{"formula": "ordered Ge0.5Si0.5O2", "sg": "Pmn21", "xc": "PBEsol", "formation energy [eV/atom]": -2.22}